Computed values

Si0.5Ge0.5(100)(2×1) with one F per dimer atom, etch step F(g) → F (on its neighbour Si), with none of the surface's bonds parted (the first reaction of F• near the Ge-Si back bond of (*Ge)(*Si)GeF2; once the site has reacted with 1 F2), near the site: one Si atom starts bonded to Si at 2.34, Si at 2.36, Si at 2.38, Ge at 2.40 Å, 1.22 nm² cell | r2SCAN+rVV10 (remark: its electronic state is in doubt; one random arrangement of the alloy) | length of the newly formed Si-F bond in the product: 1.69 Å
4H-SiC(0001) surface with each topmost Si atom terminated by one H atom, etch step (*C)3Si• + HF(g) → (*C)3SiF + H(g) (the dangling bond taking F from HF), 0.98 nm² surface cell | r2SCAN+rVV10 (remark: on the hexagonally stacked one of this polytype's two terraces) | length of the newly formed Si–F bond in the product: 1.61 Å
Si(110) with a monolayer of H (one on each outermost Si atom), etch step (*Si)(*SiH)Si(OH)2 + HF(g) → (*Si)SiF(OH)2 + *SiH2 (HF breaking the Si-Si chain bond; once the site has reacted with 1 H2O), 1.25 nm² surface cell | r2SCAN+rVV10 | length of the newly formed Si–F bond in the product: 1.64 Å | length of the newly formed Si–H bond in the product: 1.49 Å